DFT results

compound  space group  system  functional  remark  quadrupole coupling eQVzz/h of ⁹¹Zr [MHz]
monoclinic ZrO2  P21/c  Cl on O's site next to F on O's site, charge +1, spin 1/2, on the O site with 3 Zr at a mean 2.09 Å and the O site with 3 Zr at a mean 2.09 Å, about C1 symmetry, nucleus: Zr with 5 O at 2.11 to 2.21 Å, 1 F at 2.30 Å and 1 Cl at 2.45 Å, with the most spin  r2SCAN on HSE06 geometries  not checked against measurements  -42.9